crystal & case & functional & remark & E$_{B}$(Mo 3d5/2) (E$_{F}$ = 0, calibrated to one experimental line) [eV] & ΔBE(Mo 3d5/2) vs. the substrate peak [eV] \\
\hline
Mo(110) (clean surface) & surface Mo atom (bonded to H and 10 Mo; level with the adsorbate-free surface's top heavy atom; one of 2 alike) beside the adsorbed product of the step B2H6 → H* + B2H5* (B2H6 dissociates at its B-H bond), coverage = 0.89/nm2 & PBEsol ΔSCF on r2SCAN+rVV10 geometries & its lab check passed, but had no case like this; the product may have lower forms & 227.71 & -0.19 \\